DFT results

crystal; space group; system; method; remark; result; experimental value
WSTe; -; 2D sheet, bilayer, 0° twist, S atop W; optB86b-vdW; doubtful; conduction band minimum below the vacuum level 3.3 eV; -
Al2AsP; P3m1; 1 + 1 superlattice; r²SCAN; -; computed E_gap 2.1 eV; -
SnMgSi2N4; Cm; -; r²SCAN; -; computed E_gap 1.2 eV; -
Zn4S2TeSe; P-4m2; 3/3 superlattice; PBEsol; -; conduction-band effective mass 0.13 m_0; -
Ge2SnSiO8; P1; 1 + 1 superlattice; MACE-MPA-0 (machine-learned potential); -; elastic Debye temperature θ_D 324.5 K; -
ScAlO3; Pm-3m; -; SevenNet-l3i5 (machine-learned potential); -; bulk modulus K 219 GPa; ScAlO3 (orthorhombic perovskite, Pnma): bulk modulus 218 GPa (298 K)
Cd2Zn2SeTe3; Pmm2; -; GLLB-SC; -; hole eff. mass (directional harmonic avg.) 0.199 m_0; -
InSe; -; 2D sheet; HSEsol; -; ionization potential (IP) 6.6 eV; -
PtTe; -; 2D sheet; rev-vdW-DF2; -; workfunction 4.9 eV; -
GaAlBi2; P3m1; -; PET-OMat-S (machine-learned potential); -; enthalpy of formation 0.1 eV per atom; -
Zn2PI; -; 2D sheet, bilayer, 0° twist, I atop P; PBE+D3; doubtful; conduction band minimum below the vacuum level 3.7 eV; -
SnPbGeSi; P-4m2; 2/2 superlattice; PBEsol; -; enthalpy of formation 0.2 eV per atom; -
FeNiB2; Amm2; -; PBE; doubtful: it includes the strain energy of another functional's geometry; enthalpy of formation -0.3 eV per atom; -
PtSe2; -; 2D sheet, bilayer, 0° twist, Se over deeper-lying Se; PBE+D3(BJ); -; "a 3.731 Å; ⟨d_NN⟩ 2.518 Å; vertical distance between the top and bottom atoms 7.610 Å; interlayer separation d (center to center) 4.979 Å"; -
ordered In0.5Ga0.5Te; -; 2D sheet; PBE+D3; doubtful; conduction band minimum below the vacuum level 4.0 eV; -
ZrS2; -; sheet, two layers, parallel, S over S; HSE06; -; ionization potential (IP) 7.0 eV; -
In2ScGaN4; P3m1; 1/1 superlattice; RPBE; -; computed E_gap 0.8 eV; -
WNbMo2; Fm-3m; -; PBE; -; computed E_gap 0.0 eV; -
Ta3Nb3C2N4; Pmm2; 1 + 1 superlattice; PBE; doubtful: it includes the strain energy of another functional's geometry; enthalpy of formation -0.9 eV per atom; -
ZrAsBr; -; 2D sheet, 180°-twisted bilayer, As-on-As stacking; r²SCAN; doubtful; conduction band minimum below the vacuum level 3.5 eV; -
Y2Al2SiGe; Amm2; 1/1 superlattice; PET-OMAD-S (machine-learned potential); -; volume 19 Å³/atom; -
Ga2ScAlAs4; Pc; 2/2 superlattice; PBE; doubtful; hole eff. mass (directional harmonic avg.) 0.167 m_0; -
MgHgTe2; P3m1; -; SevenNet-0+D3(BJ) (machine-learned potential); -; volume 34 Å³/atom; -
SnS2; -; 2D sheet, bilayer, parallel stacking, S over S; HSEsol; -; conduction band minimum below the vacuum level 5.1 eV; -